Calculated properties

Formula; System; Functional; Remark; Energy gain on capture of a free F atom (positive if bound) without change of the charge state -1 [eV]
V_O+F near the SiO2/Si0.75Ge0.25(110) interface, with the Si0.75Ge0.25 strained to Si; within non-crystalline SiO2, 0.3 Å from interface no. 1; HISS; "one site in one model; includes a wider rearrangement of the stack; not checked against measurements"; 5.77